MgCuGa (Amm2, No. 38) by r²SCAN => formation enthalpy -0.18 eV/atom
orthorhombic perovskite lanthanum manganite, (121) surface by r²SCAN => E_surf 0.99 J/m²
niobium tin carbide MAX phase by r²SCAN => elongation of the crystal's equilibrium form 1.08, flatness of the crystal's equilibrium form 1, dominant facet family's share of the equilibrium crystal shape (ECS) area 33 %, surface energy weighted by Wulff facet area fractions 1.75 J/m², 5 nm particle formation energy -0.266 eV/atom, particle sphericity from the Wulff construction 0.95
Fe4AlGe (C2/m) by r2SCAN+rVV10 => magnetic moment 1.67 μ_B/atom
ordered Hf₀.₅Zr₀.₅Zn (Fm3̄m, No. 225) by r²SCAN => incompressibility 120 GPa
V₂RuGe (Ama2, No. 40) by r²SCAN (remark: the magnetic order is undecided) => largest site-resolved magnetic moment 0.47 μB, magnetization 0.00 T, Fermi-level spin polarization magnitude 0.00 %, energy of the lowest non-ferromagnetic order relative to the ferromagnetic state -4 meV per magnetic atom
ZrNiHg (Cmcm, No. 63) by r²SCAN => formation enthalpy -0.38 eV/atom
ordered In₀.₂₅Al₀.₇₅P (P4̄3m, No. 215), Cu on the In site by r2SCAN, against HSE06's band edges => donor ionization energy ΔE_D from the conduction band edge 2.20 eV, acceptor ionisation energy (E_A − E_V) 0.83 eV, deepest defect level measured from the nearest band edge 1.06 eV, defect emission peak energy 1.17 eV, classical capture barrier 1.93 eV